Calculated properties

Ag6RhF12 (space group R-3) by r²SCAN => saturation magnetic polarisation Js 0.13 T, DOS spin polarization at EF -100 %
IrLa4Si (space group P2_1/m, no. 11) by r²SCAN => saturation magnetic polarisation Js 0.043 T, DOS spin polarization at EF 9 %
BiPd5Mn (space group P4/mmm, no. 123) by r²SCAN => saturation magnetic polarisation Js 0.45 T, DOS spin polarization at EF 15 %
Pu2ScCs3Se6 (space group C2/m, no. 12) by r2SCAN+rVV10 => saturation magnetic polarisation Js 0.30 T
In2Sr10N3 (space group C2/m, no. 12) by r2SCAN+rVV10 => saturation magnetic polarisation Js 0.025 T, DOS spin polarization at EF 81 %
C40H28CuN2O6 (space group P-1, no. 2) by r2SCAN+rVV10 => saturation magnetic polarisation Js 0.016 T
Na2TlCrBr6 (space group R3) by r2SCAN+U+rVV10 => saturation magnetic polarisation Js 0.12 T
Ag2Mg3Ba3 (space group Pnma, no. 62) by r²SCAN => saturation magnetic polarisation Js 0.035 T, DOS spin polarization at EF 8 %
InAgRbF6 (space group C2, no. 5) by r²SCAN => saturation magnetic polarisation Js 0.067 T
IrSrBa2 (space group Cmcm, no. 63) by r2SCAN+rVV10 => saturation magnetic polarisation Js 0.014 T, DOS spin polarization at EF -3 %
IrNi2Zr (space group P4/mmm, no. 123) by r²SCAN => saturation magnetic polarisation Js 0.093 T, DOS spin polarization at EF -55 %
Fe5Rh (space group Cmmm) by r²SCAN => saturation magnetic polarisation Js 2.34 T, DOS spin polarization at EF -59 %
Ga4CoSc5 (space group P4/mmm, no. 123) by r²SCAN => saturation magnetic polarisation Js 0.047 T, DOS spin polarization at EF 23 %
CrCo7 (space group P-6m2) by r²SCAN => saturation magnetic polarisation Js 1.09 T, DOS spin polarization at EF -63 %
BiVSbO6 (space group C2/c) by r2SCAN+U => saturation magnetic polarisation Js 0.10 T
IrCs2Cl5F (space group I4mm, no. 107) by r2SCAN+rVV10 => saturation magnetic polarisation Js 0.046 T